* chalcopyrite AGSe, S$_{\mathrm{Se}}$ center, 1-in-16 replacement: DFT (PBE) substitutional energy -0.08 eV
* MgN$_2$Ru (R3m, No. 160): DFT (PBE) V/N 12.5 Å^3/atom
* Al$_4$CuPt(100) surface (I422, No. 97), d$_{slab}$ = 9.2 Å: DFT (PBE) mean distance to the closest neighbouring atom 2.517 Å, film thickness measured between the outermost atomic centers 7.636 Å, shortest interatomic distance 2.479 Å
* zinc rhodium oxide spinel: DFT (PBEsol) computed E$_g$ 0.85 eV [lab value: band gap 2.1 eV (normal spinel, approximate; ligand-field gap)]
* B2 AuZn (Pm-3m), (110) surface, 9.0 Å film: MACE-MPA-0 (machine-learned potential) surface formation energy 0.63 J m⁻²
* GaAl3N4 (Cm), Pb substituting for Al (site 2 of 3), under +2.4% of biaxial strain in the (001) plane ({10-11} on the underlying hexagonal axes), 16.7% Pb: DFT (PBEsol) lattice parameter along the a axis 11.77 Å, b-axis lattice constant 3.205 Å, c lattice constant 5.545 Å, mean dopant-site bond length (CN = 4) 2.213 Å, relative variation of the volume per atom 4.462 %
* Fe$_3$Mn$_2$, slab cut parallel to the (001) plane, approx. thickness: 13 Å, orientation: {310} (parent cubic basis), substitution: Co for outermost Mn: DFT (PBEsol) mean distance to the closest neighbouring atom 2.370 Å, out-of-plane distance between the outermost atoms 12.18 Å, substituent–host nearest-neighbor distance in the film 2.319 Å
* Al$_2$CoNi(110) surface (P4/mmm, No. 123), d$_{slab}$ = 8.2 Å: WC (remark: doubtful) work function Φ 4.88 eV